Q: What does PET-OMAD-S (machine-learned potential) give for the (1 0 0) face of TaAs (tantalum arsenide) (I4₁md) (d_slab = 3.5 Å)?
A: The surface formation energy is 1.97 J m⁻².

Task: estimate the rev-vdW-DF2 result for an ordered W₀.₅Mo₀.₅N(1 0 0) slab (Imm2) (d_slab = 4.3 Å) (remark: doubtful: it includes the strain energy of another functional's geometry).
Answer: surface formation energy 2.42 J m⁻²

Q: What does PBEsol give for the (11-20) surface of La2ScAlO6 (R-3) (11.1 Å film)?
A: The surface formation energy is 1.17 J m⁻².

Q: What does PBEsol give for an ordered GaAs₀.₅Sb₀.₅(112̄0) slab (P3m1) (d_slab = 4.2 Å)?
A: The surface formation energy is 0.45 J m⁻².

Q: What does LDA give for an ordered Ga₀.₂₅Al₀.₇₅As(112̄0) slab (R3m) (d_slab = 4.0 Å)?
A: The surface formation energy is 0.73 J m⁻².

Q: What does PBEsol give for a ramsdellite manganese dioxide(0 0 1) slab (Pnma) (d_slab = 9.3 Å) (remark: not the ground state)?
A: The surface formation energy is 0.72 J m⁻².

Task: estimate the PBEsol result for an intermetallic TiTaRu₂(1 1 0) slab (P4/mmm) (d_slab = 6.5 Å).
Answer: surface formation energy 2.59 J m⁻²

Q: What does MACE-MPA-0+D3(BJ) (machine-learned potential) give for the (1 1 0) face of SiO₂ (silicon dioxide) (C222₁) (d_slab = 4.3 Å)?
A: The surface formation energy is 0.69 J m⁻².
Experiment gives SiO2 (amorphous) a mean surface energy of 0.26 J/m² (siloxane (Si-O-Si) surface).